olshanskyite (Ca₂[B₃O₃(OH)₆](OH)·3H₂O); DFT (r2SCAN); hole effective mass m_h* at 2° to the [111] axis: 9.1 m0; hole effective mass m_h* at 4° to the [1−10] axis: 20 m0
epsilon-Bi₂O₃ (space group Pccn, orthorhombic); DFT (r2SCAN); elastic tensor component C44: 33.2 GPa; elastic tensor component C55: 14.9 GPa; elastic tensor component C66: 36.9 GPa